Calculated properties

1. α-quartz SiO2(0001) with 9.7 geminal silanols per nm², C atom (in C12H31N4W; bonded to 3 H and N; C-N 1.47 Å; one of 2 alike) of reacted W(NtBu)2(NMe2)2 (turned into C12H31N4W (with H from the slab, on O)), coverage 0.70 per nm²: PBEsol ΔSCF on r2SCAN+rVV10 geometries (remark: not checked against measurements; other products may be lower) core-level C 1s binding-energy shift (relative to C bonded to 3 H and N in gaseous W(NtBu)2(NMe2)2) 0.24 eV
2. Ta [Im-3m, #229], Ta diffusion via vacancies, path: a nearest-neighbour hop: RPBE migration barrier 0.71 eV
3. Mo(110), with half a layer of O in threefold hollows (2×1), Ge atom (in GeH3; bonded to 3 H, and to 3 Mo of the surface) of reacted GeH4 (split into GeH3 (on Mo) and H (on Mo)), coverage 0.89 per nm²: RPBE ΔSCF on r2SCAN+rVV10 geometries (remark: not checked against measurements; a 3p hole stands in for the 3d one; other products may be lower) core-level Ge 3d5/2 binding-energy shift (relative to Ge bonded to 4 H in gaseous GeH4, after adding the adsorbate-free surface's work function) -2.66 eV
4. Si2N2O, recoiling O atom, sinoite structure, axes c < b < a, bonded to 2 Si, 200-atom cell at 0 K, kicked about 3° off the line of one of its bonds, away from that neighbour, 29° from pointing at a bonded neighbour, 99° from the c axis, on a line that passes 0.5 Å from the N atom 2.7 Å ahead, one trajectory after a recoil of 20.6 eV: HSE06 on r2SCAN geometries (remark: not checked against measurements) potential energy over the perfect crystal's (at the trajectory's highest frame) 17.15 eV
5. substrate-free Hf<sub>0.5</sub>Zr<sub>0.5</sub>O<sub>2</sub> film with a thickness of 6 cation layers, cut parallel to the (001) plane of the polar Pca21 crystal, polar axis along c, alternating Hf/Zr layers, uptake of 1 HF per 26 Å² on each face, face polarity labels taken from the as-cut slab: r2SCAN+rVV10 (remark: not checked against measurements; the film left that phase as it relaxed, and what it became depends on the search) excess stress per face along the cell's 5.04 Å edge (positive if tensile) -8.18 N/m, excess stress per face perpendicular to the cell's 5.04 Å edge (positive if tensile) -4.39 N/m, magnitude of the shear excess stress per face along the cell's 5.04 Å edge 0.01 N/m
6. Al(C2H5)Cl2 adsorbed on Al/Rh-terminated RhAl(110): rev-vdW-DF2 zero-point energy change on adsorption 0 eV, net Bader charge on the adsorbate -0.06 e, work function change on adsorption (one adsorbate per 1.01 nm²) -0.08 eV, highest harmonic wavenumber of the adsorbate 2977 cm-1
7. heterostructure of SiO<sub>2</sub> on 4H-SiC with (1-100) substrate orientation, C dangling bond (backed by three Si) (charge 0; spin moment 1 μB; 0.4 Å into the 4H-SiC from the interface; nearest its centre are C at 0.0 Å, Si at 1.8 Å and Si at 1.8 Å) in a stack: PBEsol on HSE06 geometries (remark: atoms' shifts narrowly missed their lab check; one small model of the interface) initial-state C 1s binding-energy shift caused by the defect (one atom 3.0 Å from the defect's centre, the lower in value of 2 sorts there) -0.01 eV, initial-state C 1s binding-energy shift caused by the defect (one atom 3.0 Å from the defect's centre, the higher in value of 2 sorts there) 0.05 eV, initial-state C 1s binding-energy shift caused by the defect (mean over 2 atoms 3.1 Å from the defect's centre) 0.01 eV, initial-state C 1s binding-energy shift caused by the defect (mean over 2 atoms 3.2 Å from the defect's centre) 0.01 eV, initial-state Si 2p binding-energy shift caused by the defect (mean over 3 atoms 3.4 Å from the defect's centre) 0.01 eV, initial-state Si 2p binding-energy shift caused by the defect (one atom 3.6 Å from the defect's centre) 0.01 eV
8. N vacancy near the interface of Si<sub>3</sub>N<sub>4</sub> on polar Al<sub>0.25</sub>Ga<sub>0.75</sub>N surfaces, Al<sub>0.25</sub>Ga<sub>0.75</sub>N side of interface 2, the N-face (000-1) of Al<sub>0.25</sub>Ga<sub>0.75</sub>N facing Si<sub>3</sub>N<sub>4</sub>, 0.8 Å in, 3 Ga and 1 Si neighbours: HISS (remark: one site in one model; shallow levels aren't counted) stable charge with the Fermi level at the VBM of Al0.25Ga0.75N 3 e, stable charge with the Fermi level at the CBM of Al0.25Ga0.75N -1 e
9. reaction of Si(OH)<sub>2</sub>(CH<sub>3</sub>)(OSi(OH)<sub>3</sub>) with HF in water to form SiF(OH)<sub>2</sub>(CH<sub>3</sub>) and Si(OH)<sub>4</sub>, 1 M in pure H2O, no dissociation, no explicit solvent waters: LC-ωPBE-D3(BJ)/SMD//B3LYP-D4 (remark: checked against only a few measurements; the continuum hydrates HF too weakly) Gibbs energy of reaction at 25 °C -32.6 kJ/mol
10. A-La<sub>2</sub>O<sub>3</sub>, Mn on the La site (Mn<sub>La</sub>), global-minimum configuration found for each charge state: r²SCAN (remark: the supercell may bias an open shell's anisotropy; not checked against measurements) slope of the formation energy with tensile biaxial strain in the (001) plane (charge -1, Fermi level at the valence band top) 68 meV/%, slope of the formation energy with tensile strain under uniaxial stress along [100] (charge -1, Fermi level at the valence band top, minimum over orientations) 13 meV/%, slope of the formation energy with tensile strain under uniaxial stress along [100] (charge -1, Fermi level at the valence band top, maximum over orientations) 13 meV/%
11. dissociative electron ionisation of an isolated TaF<sub>5</sub>(OH<sub>2</sub>) molecule into TaF<sub>4</sub>(OH<sub>2</sub>)⁺, atomic fluorine and 2 outgoing electrons: ωB97M-V//ωB97X-D3(BJ) (remark: not checked against measurements) thermochemical threshold energy at 0 K 12.85 eV
12. gas-phase reaction SbH2Et → SbH2 + Et: a collision-limit estimate on r2SCAN-D4//PBE0-D3(BJ) (remark: not checked against measurements) log10 of an upper bound on the high-pressure rate constant in s⁻¹ (200 °C) -3.2, log10 of an upper bound on the high-pressure rate constant in s⁻¹ (300 °C) 0.6, log10 of an upper bound on the high-pressure rate constant in s⁻¹ (400 °C) 3.3
13. the Σ19 (532)[-111] symmetric tilt grain boundary in fcc Ir: r²SCAN radius of the largest interstitial hole, to the nearest nucleus 2.23 Å
14. clean m-HfO<sub>2</sub>(001), etch step CF3I(g) → CF3 (on 1 O) + I (on 2 Hf) (CF3I breaking its C-I bond), lateral cell area of 1.06 nm²: rev-vdW-DF2//r2SCAN+rVV10 (remark: not checked against measurements; the surface is metastable, as it has a lower form) adsorption energy before reaction (negative if bound) -0.59 eV, reaction energy (from the separated reactants to the product) -2.56 eV
15. Sm-substituted polar orthorhombic HfO<sub>2</sub> with Sm on 18.8% of cation sites and 4.69% of the O sites vacant to compensate it, no applied stress, one SQS realization with cell contents Hf<sub>26</sub>Sm<sub>6</sub>O<sub>61</sub>: r2SCAN+rVV10 (remark: the polar phase is strongly distorted) effective coordination number of Sm 7.0, mean bond length of Sm 2.355 Å, effective coordination number of Hf 6.5, mean bond length of Hf 2.128 Å, effective coordination number of O 3.3, mean bond length of O 2.152 Å
16. non-crystalline InGaZnO<sub>4</sub>, O atom (bonded to 3 Ga and 1 Zn; 3.44 Å from the defect) at interstitial H (charge -1; as H on metal; nearest metals Zn at 1.6 Å, Zn at 1.7 Å, In at 3.2 Å, In at 3.2 Å and Ga at 3.3 Å): LAK on r2SCAN geometries (remark: such values missed their lab check; a learned potential made the glass; usually not the lowest form at this charge; the sign means little, as η is near 1) quadrupole coupling C_Q of ¹⁷O -4.12 MHz
17. anatase cell of 16 TiO<sub>2</sub> units in which lanthanum replaces 1 of the titanium atoms and fluorine replaces 1 of the oxygen atoms, lowest-energy ordering sampled, stress-free Pm structure: r2SCAN+rVV10 (remark: not checked against measurements) effective coordination number of La 5.9, largest displacement of La from its ideal site 0.04 Å, largest displacement of O from its ideal site 0.64 Å, largest displacement of F from its ideal site 0.76 Å
18. KTaO<sub>3</sub> in its perovskite form, (001) film at +2% biaxial strain, space group Amm2: LDA (remark: not checked against measurements) strain energy relative to the stress-free cell 67.1 meV per formula unit, mean in-plane stress (positive if tensile) 7.2 GPa
19. wurtzite AlN doped with Zn on 18.8% of cation sites and charge-compensated by vacancies on 6.25% of the N sites, no applied stress, one quasirandom Al<sub>39</sub>Zn<sub>9</sub>N<sub>45</sub> supercell, single-domain homogeneous reversal by way of the h-BN-type structure: GGA-PBEsol (remark: not checked against measurements) switching barrier 153.6 meV per formula unit, energy of the reversed state relative to the start, with the dopants left in place 18.8 meV per formula unit
20. a-HfO<sub>2</sub>/ML-MoS<sub>2</sub>, O atom (bonded to 3 Hf at 2.00 to 2.30 Å; 3.5 Å from the defect's centre; 6.7 Å into the amorphous HfO2 from the interface) at an O vacancy (charge +2; 6.1 Å into the amorphous HfO2 from the interface) in a stack: r2SCAN ΔSCF on HSE06+D3(BJ) geometries (remark: atoms' shifts narrowly missed their lab check; one small model of the interface; includes a wider rearrangement of the stack) core-level O 1s binding-energy shift (relative to the mean line inside the amorphous HfO2 without the defect) 0.39 eV
21. hydroxylated α-Al<sub>2</sub>O<sub>3</sub>(0001) termination with 15.3 μ-OH/nm², C atom (in C10H14IrO4; bonded to O and 2 C; C-O 1.28 Å, C-C 1.40 to 1.50 Å; one of 2 alike) of the adsorbed product of the step O-H* + Ir(acac)3 → O-Ir(acac)2* + Hacac, at a coverage of 0.73/nm²: HSE06 ΔSCF on r2SCAN+rVV10 geometries (remark: not checked against measurements; the product may have lower forms; less sure, as electrons probably drifted into a level that the hole pulls down) core-level C 1s binding-energy shift (relative to C bonded to O and 2 C in gaseous Ir(acac)3) -0.63 eV
22. vacuum-separated ZrO<sub>2</sub> (110) slab containing 6 cation planes and constructed from the tetragonal structure (space group P42/nmc), indices for (a, b, c) = (3.6, 3.6, 5.2) Å, 1 NH<sub>3</sub>(ads) per 26 Å² on each side: r2SCAN+rVV10 (remark: not checked against measurements; it may have no barrier to the lower form; sensitive to the arrangement of H; only metastable) mean bond length of NH2 bound to 2 cations (at the face with the lower vacuum level) 2.33 Å, mean Bader charge of NH2 bound to 2 cations (at the face with the lower vacuum level) -0.62 e, mean bond length of O bound to 2 cations (at the face with the lower vacuum level) 2.04 Å, mean Bader charge of O bound to 2 cations (at the face with the lower vacuum level) -1.27 e, mean bond length of O bound to 3 cations (at the face with the lower vacuum level) 2.16 Å, mean Bader charge of O bound to 3 cations (at the face with the lower vacuum level) -1.36 e
23. Nb [Im-3m, #229], free-standing 1.16 nm thick (100) film, number of atomic layers: 7, T: 300 K, transport axis: [001]: PBEsol on rescaled r2SCAN geometries (remark: not checked against measurements) ballistic conductance per width 17.6 G₀/nm, ballistic conductance per cross-sectional area 1.19 ×10¹⁵ S/m², ratio to the bulk's ballistic conductance per area 0.600, ratio to the bulk's conductivity (at the same constant relaxation time) 0.462
24. Si, Ta interstitial defect (Ta<sub>i</sub>), global-minimum configuration found for each charge state: HSE (remark: the spin is unsure) transition level above valence band (+1/0) 0.62 eV, pressure coefficient of the transition level's height above the valence band (+1/0) -16 meV/GPa, pressure coefficient of the transition level's depth below the conduction band (+1/0) -2 meV/GPa; vs experiment: Si (Fd-3m): defect level below the conduction band = 0.58 eV (for Ta, donor, probably interstitial)
25. CoF2 adsorbed on Co/Si-terminated CoSi(100): rev-vdW-DF2 (remark: some starts fell apart, so it may be short-lived) zero-point energy change on adsorption 0.03 eV, net Bader charge on the adsorbate -1.00 e, work function change on adsorption (one adsorbate per 1.17 nm²) 0.51 eV, highest harmonic wavenumber of the adsorbate 441 cm-1
26. O-terminated TiN(111) (1 ML of O on the sites of the next N layer, with H on one third of the O atoms), N atom (in H5N2, which has no bond to the surface; bonded to 3 H and N; donating 2 H bonds to O) of reacted N2H4 (turned into H5N2 (with H from the slab, with no bond to the surface)), at a coverage of 1.08/nm²: r2SCAN+rVV10 (remark: an idealized termination; other products may be lower) shortest bond length N-H 1.01 Å, longest bond length N-H 1.06 Å, bond length N-N 1.45 Å, shortest hydrogen-bond length from H to its acceptor (donated to O) 1.61 Å, height above the adsorbate-free surface's top heavy atom 2.0 Å
27. surface reaction Al(CH<sub>3</sub>)<sub>2</sub>(ads) + WOCl<sub>4</sub>(ads) → Al(CH<sub>3</sub>)<sub>2</sub>Cl(ads) + WOCl<sub>3</sub>(ads) on W(110): rev-vdW-DF2 (remark: this method puts whole depositions too far uphill) reaction energy (each species adsorbed separately) -0.88 eV
28. SrTiO<sub>3</sub> (perovskite, 8 f.u. cell, 1 Cd in place of Sr), C2 space group, no applied stress: DD-PBE0 on r2SCAN+rVV10 geometries (remark: not checked against measurements) calculated band gap 3.54 eV
29. anatase TiO<sub>2</sub>, C interstitial defect (C<sub>i</sub>): r2SCAN with HSE06 band edges (remark: a lower state may be missing; a charge may not be stable; the host's gap is unsure) transition level above valence band (+4/0) 3.50 eV, transition level below conduction band (+4/0) 0.14 eV
30. antipolar orthorhombic Pbca Hf<sub>0.5</sub>Zr<sub>0.5</sub>O<sub>2</sub> with an antimony cation fraction of 6.25% and a compensating oxygen-vacancy concentration of 1.56% of O sites, no applied stress, one SQS realization with cell contents Hf<sub>15</sub>Zr<sub>15</sub>Sb<sub>2</sub>O<sub>63</sub>: r2SCAN+rVV10 (remark: not checked against measurements) shortest edge of the pseudocubic cell 5.021 Å, middle edge of the pseudocubic cell 5.089 Å, longest edge of the pseudocubic cell 5.260 Å
31. gas-phase dissociative electron attachment e⁻ + IrCp(CO) → Ir(CO)⁻ + Cp: ωB97M-V//ωB97X-D3(BJ) (remark: not checked against measurements; a ground state's spin is unsure) thermochemical threshold energy at 0 K 2.28 eV
32. SiF adlayer on Si-terminated NbSi<sub>2</sub>(10-12), simulation cell of 1.53 nm² in the surface plane: RPBE//rev-vdW-DF2 (remark: not checked against measurements; the surface itself rearranges; at best metastable in rev-vdW-DF2; lies above a mixture of thinner and denser layers in rev-vdW-DF2) mean formation energy per adsorbate (12.4 per nm², against HF(g), SiH4(g) and H2(g)) -0.68 eV